[MS1] SrHf15C16 (space group Im-3m): DOS near EF (about ±0.4 eV) = 0.218 states/eV per atom
[BEEF-vdW] MgLu3Rh3Zn2 (space group #38): DOS near EF (about ±0.4 eV) = 0.506 states/eV per atom
[PBEsol+D3(BJ)] Ga4PBiSb2 (space group P-42m): DOS near EF (about ±0.4 eV) = 0.066 states/eV per atom, energy of mixing ΔE_mix (reference states: Ga4PBi3 and Ga4PSb3, both in space group P-43m) = 3.962 meV atom⁻¹
[optB88-vdW] Hf4Co7Ge6 (space group #229), Ni_{Co} center (6-fold site), site fraction 1/14: DOS near EF (about ±0.4 eV) = 0.551 states/eV per atom
[DFT (PBEsol)] Rh2Cd5 (space group Pbam), neutral Cd vacancy (site 3 of 3), 28-atom cell: DOS near EF (about ±0.4 eV) = 0.370 states/eV per atom
[DFT (r2SCAN)] Mg3PtPd2 (space group #123): DOS near EF (about ±0.4 eV) = 0.261 states/eV per atom
[AM05] Ni7AgB4 (space group #38), far configuration: DOS near EF (about ±0.4 eV) = 0.569 states/eV per atom
[rSCAN] NbCoSi (space group #189): DOS near EF (about ±0.4 eV) = 0.799 states/eV per atom